Calculated properties

Task: estimate the PBEsol result for Ge$_{4}$SnSe$_{2}$Te$_{3}$ (space group R$\bar{3}$m) (remark: doubtful: the gap is so narrow that the bands may be crossed or inverted).
Answer: calculated VBM–CBM gap 0.1 eV

Q: What does HSE06 give for MoW2Se4Te2 (space group P3m1)?
A: The calculated VBM–CBM gap is 1.1 eV.

Q: What does HSE06 give for InCl (space group Fm-3m)?
A: The calculated VBM–CBM gap is 2.2 eV.

Q: What does LDA give for AgCuF$_{3}$ (space group Pm$\bar{3}$m)?
A: The calculated VBM–CBM gap is 0.0 eV.